DFT results

- Ir3Pd2Ni3Si4 (Pm): DFT (PBE) N(E) within ~0.4 eV of EF 0.448 states/eV per atom
- cubic CuIn5O8 (F-43m), neutral indium vacancy (4-fold site), calculated in a cell of 28 atoms: PBEsol+D3(BJ) (remark: doubtful) N(E) within ~0.4 eV of EF 0.514 states/eV per atom
- trigonal MoVS2Te2 (P3m1), neutral vanadium vacancy, calculated in a cell of 24 atoms: DFT-LDA N(E) within ~0.4 eV of EF 0.353 states/eV per atom, total spin magnetic moment of the cell 0.002 μB, maximum spin magnetic moment on a single atom 0.001 μB
- monoclinic PdSeS (P21/c), neutral selenium-on-sulfur antisite defect, calculated in a cell of 24 atoms: DFT (PBEsol) N(E) within ~0.4 eV of EF 0.224 states/eV per atom
- tetragonal Y3Si2F (P-4m2), neutral yttrium vacancy (16-fold site), calculated in a cell of 24 atoms: DFT (PBE) N(E) within ~0.4 eV of EF 0.541 states/eV per atom
- orthorhombic Mo5B2Si (Fmmm), carbon atom occupying a boron lattice site, site fraction 1/8: DFT-LDA N(E) within ~0.4 eV of EF 0.610 states/eV per atom
- SnWTe4 (P-6m2), Bi substituting for Sn, 1 in 4: rev-vdW-DF2 N(E) within ~0.4 eV of EF 0.403 states/eV per atom
- cubic ordered Ba0.5Sr0.5 (Pm-3m), potassium atom occupying a barium lattice site, site fraction 1/16: revPBE N(E) within ~0.4 eV of EF 1.112 states/eV per atom
- tetragonal CsMn2P2 (I4/mmm), neutral manganese vacancy, calculated in a cell of 25 atoms: r2SCAN meta-GGA N(E) within ~0.4 eV of EF 0.426 states/eV per atom, spin polarisation near the Fermi level -37.92 %, total spin magnetic moment of the cell 18.21 μB, maximum spin magnetic moment on a single atom 2.104 μB
- trigonal Ti2HfCN2 (P3m1), sodium atom occupying a hafnium lattice site, site fraction 1/4: DFT (PBE) N(E) within ~0.4 eV of EF 0.289 states/eV per atom
- monoclinic TaNb2MoAs8 (Cm), aluminum atom occupying an arsenic lattice site (next to 3 Nb and 2 Ta), Al doping level: 12.5%: SCAN N(E) within ~0.4 eV of EF 0.337 states/eV per atom
- monoclinic TiTaSi4 (C2): rev-vdW-DF2 N(E) within ~0.4 eV of EF 0.417 states/eV per atom
- trigonal NbSi5C6 (P3m1), neutral silicon vacancy (site 5 of 5), calculated in a cell of 48 atoms: DFT (PBE) N(E) within ~0.4 eV of EF 0.180 states/eV per atom
- monoclinic BaCaCd4Sb4 (P2/m), gallium atom occupying a cadmium lattice site (7-fold site), Ga doping level: 25%: PW91+SOC N(E) within ~0.4 eV of EF 0.208 states/eV per atom
- trigonal SnPtSe4 (P-3m1), neutral selenium vacancy (next to 3 Sn), calculated in a cell of 24 atoms: r²SCAN+D3(BJ) N(E) within ~0.4 eV of EF 0.090 states/eV per atom
- tetragonal CeLaFe2Si2 (P4mm): PW91 N(E) within ~0.4 eV of EF 1.363 states/eV per atom
- B2 NiAl (Pm-3m): r2SCAN meta-GGA N(E) within ~0.4 eV of EF 0.427 states/eV per atom
- trigonal Al2Cu (P-3m1), tin atom occupying an aluminum lattice site, +2% (0001) biaxial strain ({111} of the parent cubic lattice), 1 out of 18 replaced: r2SCAN meta-GGA N(E) within ~0.4 eV of EF 0.262 states/eV per atom
- monoclinic SnMoS4 (P21/m): revPBE N(E) within ~0.4 eV of EF 0.256 states/eV per atom
- cubic molybdic anhydride (MoO3) (Pm-3m), vanadium atom occupying a molybdenum lattice site, site fraction 1/8: optB88-vdW (remark: doubtful) N(E) within ~0.4 eV of EF 0.265 states/eV per atom
- hexagonal NbSSe (P-6m2), iodine atom occupying a selenium lattice site, site fraction 1/8: PBE+D3(BJ) (remark: doubtful) N(E) within ~0.4 eV of EF 0.608 states/eV per atom
- monoclinic NbWTi2O8 (Pm), neutral titanium vacancy (site 1 of 2), calculated in a cell of 24 atoms: DFT (PBEsol) N(E) within ~0.4 eV of EF 0.180 states/eV per atom
- trigonal Ga3PAsSb (P3m1), neutral antimony-on-arsenic antisite defect, calculated in a cell of 24 atoms: DFT-LDA N(E) within ~0.4 eV of EF 0.051 states/eV per atom
- trigonal ordered PtS0.4Se1.6 (P-3m1), neutral native platinum interstitial, calculated in a cell of 45 atoms: GFN1-xTB (tight binding) N(E) within ~0.4 eV of EF 0.385 states/eV per atom
- monoclinic Li2AgF4 (C2/c): DFT (PBEsol) (remark: doubtful: the average over energy may be far from the value at the Fermi level itself, and can even change the other way) N(E) within ~0.4 eV of EF 0.378 states/eV per atom
- tetragonal Sr2HfRuO6 (I4/m), chlorine atom occupying an oxygen lattice site (6-fold site), Cl doping level: 16.7%: DFT (PBE) (remark: doubtful: the average over energy may be far from the value at the Fermi level itself, and can even change the other way) N(E) within ~0.4 eV of EF 0.260 states/eV per atom, spin polarisation near the Fermi level -55.28 %
- trigonal Ti2NbAlC2 (P3m1), molybdenum atom occupying a niobium lattice site (6-fold site), site fraction 1/8: DFT (PBE) N(E) within ~0.4 eV of EF 0.329 states/eV per atom
- trigonal TiOTe (P3m1): DFT (PBEsol) (remark: doubtful) N(E) within ~0.4 eV of EF 0.567 states/eV per atom
- trigonal TiPtSe4 (P-3m1), neutral selenium vacancy (next to 3 Ti), calculated in a cell of 24 atoms: GFN1-xTB (tight binding) (remark: doubtful: it relaxed to a cell whose proportions differ from the given one's by over 8%) N(E) within ~0.4 eV of EF 1.008 states/eV per atom
- ScFe2 (Fd-3m), Ta substituting for Sc, 1 in 8: DFT (PBEsol) N(E) within ~0.4 eV of EF 0.848 states/eV per atom, spin polarisation near the Fermi level 4.10 %, total spin magnetic moment of the cell 21.36 μB, maximum spin magnetic moment on a single atom 1.661 μB
- hexagonal molybdenum mononitride (MoN) (P63/mmc): PBE+U N(E) within ~0.4 eV of EF 0.375 states/eV per atom
- trigonal TaWMoP3 (P3m1), neutral tungsten-on-tantalum antisite defect, calculated in a cell of 24 atoms: WC N(E) within ~0.4 eV of EF 0.415 states/eV per atom